{"compound": "clean (100) surface of TiN", "system": "WCl5 adsorbed on a full inhibitor layer of bis(dimethylamino)dimethylsilane (bound by SiMe2(NMe2)2 → SiC4H12N* + C2H6N*; 1.1 per nm²), less one molecule per cell,, 1.78 nm² cell", "method": "transition-state theory on optB88-vdW//r²SCAN+rVV10", "remark": "not checked against measurements; its electronic state is in doubt; with estimated vibrations", "Arrhenius activation energy for molecular desorption (400 °C) [eV]": 5.54, "250 °C rate constant for desorption as the intact molecule, as log10(k/s⁻¹)": -33.8, "400 °C rate constant for desorption as the intact molecule, as log10(k/s⁻¹)": -21.9, "550 °C rate constant for desorption as the intact molecule, as log10(k/s⁻¹)": -14.3}
{"compound": "polar orthorhombic (Pca21) HfO2 with Ca on 3.12% of the cation sites and compensating vacancies on 1.56% of the O sites", "system": "(001) film at 0% biaxial strain, one quasi-random Hf31CaO63 cell, single domain, axis 1 the long one and 3 along the polarization as counted from fluorite", "method": "r²SCAN+rVV10", "remark": "not checked against measurements", "piezoelectric charge constant d33,f of a clamped film, perpendicular to the film plane [pm/V]": -3.26}
{"compound": "amorphous InGaZnO4 (cooled at 270 K/ps)", "system": "In atom (with a share of the trapped electrons; neighbours O at 2.05, 2.12, 2.17 and 2.18 Å; nearest metal In at 3.05 Å; 4.28 Å from the defect) at interstitial H (charge -1; as a hydroxyl; nearest metals Zn at 2.3 Å, In at 2.5 Å, In at 2.6 Å, In at 2.7 Å and In at 2.9 Å)", "method": "DFT-r2SCAN", "remark": "such values missed their lab check, which had only other elements; a learned potential made the glass; metals trap two of the electrons, and in HSE06 such forms are almost never as stable as charge +1", "¹¹⁵In NMR quadrupolar coupling parameter C_Q [MHz]": 279, "asymmetry ηQ of the quadrupole coupling tensor": 0.46}
{"compound": "tetragonal hafnium oxide", "system": "C-for-O substitution", "method": "DFT-HSE06", "maximum stable charge state [e]": 6, "lowest stable charge state q [e]": -2}
{"compound": "the reaction Al(N(CH3)2)3* + RhCl(CO)2* → Al(N(CH3)2)3Cl* + Rh(CO)2* on Al/Rh-terminated RhAl(110)", "method": "harmonic transition-state theory on RPBE//rev-vdW-DF2", "log10 of the forward rate constant in s⁻¹ at 200 °C, per site at unit coverages": 0.5, "log10 of the forward rate constant in s⁻¹ at 300 °C, per site at unit coverages": 2.7, "log10 of the forward rate constant in s⁻¹ at 400 °C, per site at unit coverages": 4.2, "log₁₀(k_−1/s⁻¹), reverse step, per site with θ = 1 for each reacting adsorbate, T = 300 °C": 3.5}
{"compound": "β-gallium oxide", "space_group": "C2/m, no. 12", "system": "C-for-O substitution, on the O site with 3 Ga neighbours at a mean 1.87 Å, net spin 0 μB at charge 0 and 1 μB at charge -1", "method": "DD-r²SCAN", "remark": "such values missed their lab check", "vertical optical ionization energy, electron to the conduction band, initial charge state -1 [eV]": 2.99}
{"compound": "cubic diamond (carbon)", "system": "substitutional Cl dopant, charge 0, spin 3/2, about C2v symmetry, nucleus: C with 3 C at 1.48 to 1.49 Å and 1 Cl at 2.05 Å, with the most spin, mean of 2 alike", "method": "DFT-HSE06", "remark": "the ground state is unsure", "¹³C Fermi contact term a [MHz]": 51.9, "anisotropic ¹³C HFC A_aniso (A∥ = A_iso + 2A_aniso) [MHz]": 24.0, "atomic spin population (Voronoi partitioning) [electrons]": 0.579, "Ns↑ − Ns↓ in the atom's PAW sphere [electrons]": 0.034, "Np↑ − Np↓ in the atom's PAW sphere [electrons]": 0.384}
{"compound": "tetragonal P42/nmc ZrO₂ with Ti substituting 9.38% of the cations", "system": "stress-free, one quasi-random Zr29Ti3O64 cell", "method": "DFT-HSE06", "remark": "the same calculation in r2SCAN+rVV10 missed its lab check; the cell is held, and may deform if free", "mean static dielectric constant at fixed strain": 51.3, "lowest eigenvalue of the clamped static dielectric tensor": 18.8, "middle eigenvalue of the static dielectric tensor at fixed strain": 64.7, "largest principal static relative permittivity ε^S": 70.5}